Task: estimate the DD-PBE0 on HSE06 geometries result for the Ti(Al)–S(N) center in w-aluminum nitride (charge +1, spin 1/2, about Cs symmetry, nucleus: Ti with 4 N at 1.91 to 2.38 Å and 1 S at 2.36 Å, part of the defect and with the most spin) (remark: transition-metal guests' couplings missed their lab check; the orbital term is left out, and may be large).
Answer: A_dip(⁴⁷Ti) (A∥ = A_iso + 2A_dip) 14.6 MHz